{"compound": "K3PaCl7", "space_group": "Cm", "method": "r²SCAN+rVV10 shifted to the HSE06 gap", "refractive index at long wavelengths": 1.62, "electronic permittivity": 2.62, "refractive index at 589 nm": 1.64, "birefringence at long wavelengths": 0.022, "birefringence at 589 nm": 0.026, "Abbe number": 46}